r2SCAN gives W on the Sc site at the Σ11 (113)[1-10] symmetric tilt GB in L1_2 Al3Sc (solute coverage 1.81 atoms/nm²) a shortest W-Al distance of 2.65 Å, a shortest W-Sc distance of 2.92 Å, a Bader charge of the W solute of -2.66 e and an expansion normal to the boundary, relative to the clean one of -0.10 Å.